Calculated properties

1. La3RuSb (space group #62), 99Ru Mössbauer spectrum: r2SCAN+rVV10 Ru isomer shift δ (vs. Ru metal) 0.31 mm/s, Ru quadrupole interaction eQV_zz 0.80 mm/s, main component Vzz of the EFG tensor at Ru 10.4 ×10²¹ V/m², EFG asymmetry parameter η at the Ru site 0.87
2. ZrTiRu (space group #63), 99Ru Mössbauer spectrum: r2SCAN Ru isomer shift δ (vs. Ru metal) 0.05 mm/s, Ru quadrupole interaction eQV_zz -0.02 mm/s, main component Vzz of the EFG tensor at Ru -0.30 ×10²¹ V/m², EFG asymmetry parameter η at the Ru site 0.12